First-principles data

| crystal | system | functional | remark | shortest bond from adsorbate Ru to surface Ru [Å] | shortest bond from adsorbate C to surface Ru [Å] | shortest bond from adsorbate O to surface Ru [Å] | longest Ru-C bond length within the adsorbate [Å] | longest C-C bond length within the adsorbate [Å] | C-O bond length within the adsorbate [Å] |
|---|---|---|---|---|---|---|---|---|---|
| Ru(C2H5)Cp(CO)2 adsorbed on Ru(0001) precovered with 7.5 O per nm² | 1.59 nm² cell | rev-vdW-DF2 | an adsorbed state may be short-lived | 2.85 | 2.19 | 2.13 | 2.32 | 1.51 | 1.25 |